When Hf3Rh2Bi2 (I4/mmm, no. 139) is calculated with r²SCAN, the G-modulus is 16 GPa and the elastic modulus (E) is 44 GPa.